* BiSn3In (001) surface [P2_1/m, monoclinic], 8.7 Å film: HSE (remark: doubtful: it includes the strain energy of another functional's geometry) surface energy 0.3 J/m2
* GaCo4Se8 (001) surface [F-43m, cubic], 10.0 Å film: GGA-PBEsol surface energy 0.3 J/m2
* PtSrPoO6 (11-20) surface [P312, trigonal], 8.1 Å film: GGA-PBEsol (remark: doubtful: the cell isn't fully relaxed) surface energy 1.3 J/m2
* InZn2Au2 (101) surface [I4/mmm, tetragonal], 10.7 Å film: r2SCAN+D3(BJ)+SOC (remark: doubtful: it includes the strain energy of another functional's geometry) surface energy 1.1 J/m2
* SnAuYCa (110) surface [F-43m, cubic], 10.3 Å film: HSE (remark: doubtful: it includes the strain energy of another functional's geometry) surface energy 0.7 J/m2
* BaAgZn2 [R-3m], (11-20) surface, 9.0 Å film: MACE-MPA-0 (machine-learned potential) surface energy 0.6 J/m2
* GaAl2PSb2 [Cm], (010) surface, 10.5 Å film: LDA (remark: doubtful: it includes the strain energy of another functional's geometry) surface energy 0.8 J/m2
* Cu3Sn [P63/mmc], (0001) surface, 4.2 Å film: PET-MAD-S 1.6 (machine-learned potential) surface energy 1.1 J/m2